First-principles data

Compound	Space group	Method	Enthalpy of formation [eV/atom]	expt.
rhombohedral PtRh₃Mn₄	No. 166	DFT (r2SCAN)	-0.52	-
monoclinic WNbAl₂O₄Cl₈	No. 12	r2SCAN+U+rVV10	-1.94	-
tetragonal Cr₂ScLiSi₂	No. 99	DFT (r2SCAN)	-0.29	-
monoclinic WLaO₅	No. 14	r2SCAN+rVV10	-2.76	-
triclinic GaCoGeO₅	No. 2	r2SCAN+U	-1.74	-
monoclinic BeF₂	No. 15	r2SCAN0	-3.60	BeF2 (α (hexagonal, α-quartz type)): formation enthalpy = -245.4 kcal/mol (298 K, calorimetry plus transition enthalpy)
orthorhombic TaTiAlN₄	No. 36	DFT (r2SCAN)	-1.38	-
monoclinic Sn₂ZnAgTa₂TiGe	No. 5	DFT (r2SCAN)	-0.15	-
hexagonal Pd₂NpSb	No. 194	r2SCAN+rVV10	-0.73	-
orthorhombic ReMo₇V₄N₁₆	No. 25	DFT (PBEsol)	-0.69	-
tetragonal Os₄NiVSc₂B₂	No. 127	DFT (PBEsol)	-0.53	-
TaCo2As3	P-6m2	r2SCAN+rVV10	-0.33	-
monoclinic BiGaO₅C	No. 14	r2SCAN+rVV10	-1.68	-
monoclinic Pd₃TiSi₃	No. 15	DFT (r2SCAN)	-0.59	-
tetragonal Ga₂RhMn	No. 123	DFT (r2SCAN)	-0.43	-
triclinic WCrCoCaSe₆	No. 1	DFT (r2SCAN)	-0.86	-
monoclinic Bi₄Cd₂Mg₃Ca	No. 10	r2SCAN+rVV10	-0.36	-
V(AsO4)F	Cm	r2SCAN+U+rVV10	-1.85	-
Mn2Sc2S5	P-4m2	r2SCAN+rVV10	-1.71	-
rhombohedral ScNi₃O₆	No. 148	DFT (r2SCAN)	-1.66	-
monoclinic VSbF₈	No. 14	r2SCAN+rVV10	-2.77	-
trigonal HfCa₂H₈	No. 164	DFT (r2SCAN)	-0.41	-
hexagonal Zr₃MnN₅	No. 194	DFT (r2SCAN)	-1.46	-
Nb5Co4Ge	C2/m	DFT (r2SCAN)	-0.11	-